Simulation summary

With DFT-PBEsol, we obtain for the point defect F_O (site 2 of 6) in orthorhombic TaScMgO5 in Amm2 (on 1 of 30 sublattice sites) (remark: doubtful: the moment doesn't fit the electron count, so bands are partly filled on this k-mesh) a net spin magnetization integrated over the cell of 0.894 Bohr magnetons and a maximum spin magnetic moment on a single atom of 0.131 Bohr magnetons.